Cu2ZrSTe2 [C2/m] was studied in r²SCAN+D3(BJ), where its calculated band-gap energy equals 0.38 eV.

Within DFT-PBEsol, Ba6SnPb2Ge3 [C2] is found to have a density of electronic states g(E) within roughly 0.4 eV on either side of the Fermi level of 0.502 states/eV per atom, a VRH shear modulus G of 16.76 GPa, a polycrystalline Young's modulus (Hill) of 42.62 GPa, a maximum zone-centre vibrational frequency of the computational cell of 158.6 1/cm, an energy relative to the composition-weighted average of Ba2SnGe and Ba2PbGe in their Amm2 forms of 0.173 meV atom⁻¹ and a νH of 0.272.

Ti2TaVC4 [R-3m] was studied in SG4, where its density of electronic states g(E) within roughly 0.2 eV on either side of the Fermi level equals 0.330 states/eV per atom.

Within r²SCAN+SOC, FeMoAl [P-3m1] (remark: not the ground state) is found to have a magnetic moment per atom of 0.65 Bohr magnetons per atom.

lithium selenoindate (LiInSe2) [R-3m] was studied in DFT-PBEsol, where its calculated band-gap energy equals 0.78 eV. Experiment gives LiInSe2 (orthorhombic, Pna21) a band gap of 2.86 eV (direct).

Within DFT-r2SCAN, Ba2RuRhGe2 [P-4m2] (remark: doubtful: it relaxed to a cell whose proportions differ from the given one's by over 8%) is found to have a formation enthalpy of -0.64 eV/atom.

Ga2AlAsSb2 [I-4m2] was studied in DFT (LDA), where its density of electronic states g(E) within roughly 0.2 eV on either side of the Fermi level equals 0.365 states/eV per atom.

Ba2AgP [R3m] was studied in PET-OMat-S (machine-learned potential), where its lowest zone-center optical phonon frequency (negative if imaginary) equals 50.42 1/cm.

Ga3N2As [P3m1] (-2% biaxial strain parallel to (10-10)) was studied in DFT-r2SCAN, where its c equals 16.82 Å, its calculated density equals 6.047 g/cm3, its average nearest-neighbor distance equals 2.029 Å, its smallest first-neighbour distance of arsenic equals 2.276 Å, its d_max from As to its first coordination shell equals 2.421 Å and its out-of-plane strain ε⊥ for the (10-10) orientation equals 1.430 %.

InGa5PAs5 [Pmm2] was studied in r²SCAN50, where its calculated smallest valence-to-conduction band gap at the same k-point equals 3.547 eV.

tetragonal scheelite bismuth vanadium tetraoxide (+2% biaxial strain parallel to (001)) was studied in evGW@r²SCAN, where its calculated band-gap energy equals 4.08 eV.

Within PET-OMat-S (machine-learned potential), Sr2IrRhIn4 [Amm2] (remark: without LO-TO splitting) is found to have a maximum zone-center phonon frequency (no LO-TO splitting) of 143 1/cm.